Computed values

At the DFT-r2SCAN level, a pair made of an interstitial Be atom and Al on the Ga site (Be<sub>i</sub>–Al<sub>Ga</sub>) in wurtzite gallium mononitride (charge +2, atom: Al with 4 N at 1.83 to 1.95 Å and 1 Be at 2.24 Å, part of the defect) shows a Bader charge of Al (ground state) of 2.40 e. According to transition-state theory with Eckart tunneling on ωB97M-V//ωB97X-D3(BJ) (ωB97X-V for some structures), the protonolysis reaction W(NH<sub>2</sub>)<sub>3</sub>Cl<sub>3</sub>(g) + NH<sub>3</sub>(g) → W(NH<sub>2</sub>)<sub>4</sub>Cl<sub>2</sub>(g) + HCl(g) (remark: this method missed its lab check on rates) has a log10 of the reaction probability per collision (100 °C, high-pressure limit) of -7.7, a log10 of the reaction probability per collision (200 °C, high-pressure limit) of -6.9, a log10 of the reaction probability per collision (300 °C, high-pressure limit) of -6.4 and a log10 of the reaction probability per collision (400 °C, high-pressure limit) of -6.1. According to DFT-r2SCAN, gallium(III) antimonide in F-43m (shear plane (001), shear direction [110], remaining stresses zero) has a strain energy (at 1.4% shear strain) of 0.8 meV/atom, a strain energy (at 3.5% shear strain) of 4.8 meV/atom, a strain energy (at 7% shear strain) of 19.0 meV/atom, a strain energy (at 10.5% shear strain) of 42.0 meV/atom, a strain energy (at 14% shear strain) of 73.0 meV/atom and a strain energy (at 17.5% shear strain) of 110.3 meV/atom. At the DFT-r2SCAN level, polar o-HfO<sub>2</sub> with 12.5% of the cations replaced by Ti (uniform cation-plane-crossing switching path through Pbcm (oxygen crosses), (111) film, ε<sub>biax</sub> = -2%, one quasirandom Hf<sub>28</sub>Ti<sub>4</sub>O<sub>64</sub> cell) (remark: the same calculation in r2SCAN+rVV10 missed its lab check; real films switch at far lower fields) shows an intrinsic coercive field from the path's steepest slope (forward) of 15.4 MV/cm and an intrinsic coercive field from the path's steepest slope (backward) of 14.8 MV/cm. According to CCSD(T)//ωB97X-D3(BJ), gaseous MoCpMe2 (name: (cyclopentadienyl)dimethylmolybdenum) (remark: not checked against measurements; a ground state's spin is unsure) has a vertical ionization energy of 6.98 eV, an adiabatic ionization energy of 6.24 eV, a vertical electron affinity of 0.80 eV and an anion vertical detachment energy of 0.93 eV. According to DFT-r2SCAN, a Zn atom (neighbours O at 1.90, 2.03 and 2.20 Å; H at 1.68 Å; nearest metal Zn at 2.68 Å; 1.68 Å from the defect) at an O vacancy holding one H (charge 0; as H on metal; the missing O was bonded to 2 In and 1 Zn; nearest metals In at 2.1 Å, Zn at 2.2 Å, In at 2.4 Å, Ga at 3.1 Å and Ga at 3.8 Å) in underdense amorphous InGaZnO<sub>4</sub> of density 4.75 g/cm³ (remark: not checked against measurements; a learned potential made the glass; it may ionize in a larger cell; the isotropic part lacks core polarization; this form is never the stable one in HSE06) has an isotropic ⁶⁷Zn hyperfine coupling of 26.9 MHz, a principal ⁶⁷Zn hyperfine value (smallest in size) of 25.0 MHz, a principal ⁶⁷Zn hyperfine value (middle in size) of 26.2 MHz and a principal ⁶⁷Zn hyperfine value (largest in size) of 29.5 MHz. According to r²SCAN ΔSCF on r²SCAN+rVV10 geometries, a Ta atom (bonded to 5 F, and to O of the surface) of intact adsorbed TaF5 on α-cristobalite SiO<sub>2</sub>(101) slab terminated by 2.4 Me3SiO and 2.4 OH groups per nm² of surface (at a coverage of 0.61/nm²) (remark: not checked against measurements; one of several forms of this termination; less sure, as electrons probably drifted into a level that the hole pulls down; less sure for a transition metal in a compound) has a core-level Ta 4f7/2 binding-energy shift (relative to Ta bonded to 5 F in gaseous TaF5) of -2.26 eV and a final-state (screening) part of the Ta 4f7/2 shift (relative to Ta bonded to 5 F in gaseous TaF5) of -1.30 eV. According to optB88-vdW//rev-vdW-DF2, cleavage of AlBr<sub>2</sub>I* into AlBrI* + Br* on a D0₂₃ ZrAl<sub>3</sub>(110) slab terminated by Al (remark: this method puts whole depositions too far uphill) has a reaction energy (each species adsorbed separately) of -0.12 eV. According to rev-vdW-DF2, adsorbed CoCl<sub>2</sub> on CoAl(110) (mixed Al/Co termination, 17.6 Co/nm² preadsorbed) (A = 0.91 nm²) (remark: it may split as it lands) has a shortest bond from adsorbate Co to surface Co of 2.26 Å, a shortest bond from adsorbate Cl to surface Co of 2.27 Å and a Co-Cl bond length within the adsorbate of 2.20 Å. At the r²SCAN ΔSCF on r²SCAN+rVV10 geometries level, a surface Co atom (bonded to 7 Si, and to I and Ti of the adsorbate; 0.4 Å below the adsorbate-free surface's top heavy atom; one of 2 alike) beside reacted TiI4 (split into I3Ti (on Co and Si) and I (on Co and Si)) on bare CoSi<sub>2</sub>(111) slab whose topmost trilayer is Si–Co–Si (at a coverage of 0.91/nm²) (remark: its lab check passed, but had no case like this; its calibration, in a metal, may not carry over; other products may be lower) shows a core-level Co 2p3/2 binding energy (from the Fermi level, calibrated to one measured line) of 778.43 eV. At the r²SCAN ΔSCF on r²SCAN+rVV10 geometries level, a C atom (bonded to H and 2 C; C-C 1.40 to 1.46 Å) of intact adsorbed Pt(MeCp)Me3 on clean cubic TaN(100) in a distorted geometry (at a coverage of 0.65/nm²) (remark: not checked against measurements; the thin slab distorts; the surface is metastable, as it has a lower form; partly dissociated, with a bond stretched by over 18%; the slab is probably too thin, so it may be 0.4 eV off) shows a core-level C 1s binding-energy shift (relative to C bonded to H, 2 C and Pt in gaseous Pt(MeCp)Me3, 1.41, 1.43 and 2.33 Å from its heavy neighbours, after adding the adsorbate-free surface's work function) of -2.32 eV, an initial-state part of the C 1s shift (relative to C bonded to H, 2 C and Pt in gaseous Pt(MeCp)Me3, 1.41, 1.43 and 2.33 Å from its heavy neighbours, after adding the adsorbate-free surface's work function) of -0.26 eV and a final-state (screening) part of the C 1s shift (relative to C bonded to H, 2 C and Pt in gaseous Pt(MeCp)Me3, 1.41, 1.43 and 2.33 Å from its heavy neighbours, after adding the adsorbate-free surface's work function) of -2.06 eV. According to DFT-r2SCAN, a Zn atom (bonded to 3 O; to 4 O without the defect; 1.99 Å from the defect) at an O vacancy holding one H (charge -1; as H on metal; the missing O was bonded to 1 In, 1 Ga and 2 Zn; nearest metals Zn at 1.5 Å, Ga at 1.7 Å, Zn at 2.0 Å, In at 2.6 Å and Ga at 3.5 Å) in amorphous In-Ga-Zn oxide (In:Ga:Zn = 1:3:6) (remark: such values missed their lab check; a learned potential made the glass; metals trap two of the electrons, and in HSE06 such forms are almost never as stable as charge +1) has a quadrupole coupling C_Q of ⁶⁷Zn of 30.7 MHz and a field-gradient asymmetry η of 0.27. According to LAK on r²SCAN geometries, MgZnO<sub>2</sub> (Pmc21) with 12.5% of the Zn sites occupied by In (2.6×10²¹ cm⁻³) (ordered alloy supercell, periodic charge-neutral doping, pristine r2SCAN lattice constants, SOC not included) (remark: the same calculation in HSE06 missed its lab check; the Fermi level is uncertain) has a Fermi level above the valence band edge of 3.973 eV and a rise of the absorption edge of 1.145 eV. At the DFT-r2SCAN level, Pt on Si's site in 3C-SiC in F-43m (net spin 0 μB at charge +2 and 1 μB at charge +1) (remark: the same atoms are lower as another defect; this method missed its lab check) shows a transition level above valence band (+2/+1) of 0.44 eV and a transition level below conduction band (+2/+1) of 1.28 eV. According to LAK on r²SCAN geometries, cubic BN (F-43m) with Si on 1.56% of the N sites (1.3×10²¹ cm⁻³) (periodic array of neutral dopants, at the undoped r2SCAN lattice, site symmetry 3m, no spin-orbit coupling) (remark: not checked against measurements; another form is close in energy, and other methods may prefer it) has a shift on doping of the lowest level into which the valence band edge splits (majority spin) of -0.194 eV, a spectral weight of the lowest level into which the valence band edge splits (majority spin) of 82 %, a shift on doping of the second-lowest level into which the valence band edge splits (majority spin) of 1.635 eV and a spectral weight of the second-lowest level into which the valence band edge splits (majority spin) of 9 %. At the ωB97X-D3(BJ) level, the gas-phase ligand exchange Sc(Me-amd)Cp2 + AlH3 → ScHCp2 + AlH2(Me-amd) (Me-amd: N,N'-dimethylacetamidinate) shows a Sc-H distance (new bond in the first product) of 1.82 Å, a Sc-H Mayer bond order (new bond in the first product) of 0.96, a Hirshfeld charge on the Sc in the first product of 0.40 e, a Al-N distance (new bond in the second product) of 1.93 Å, a Al-N Mayer bond order (new bond in the second product) of 1.31 and a Hirshfeld charge on the Al in the second product of 0.39 e.